## monoclinic Ge1 Hf2 O8 Si1 [C2/m]
LAK results
harmonic mean of the directional hole effective masses: 1.765 mₑ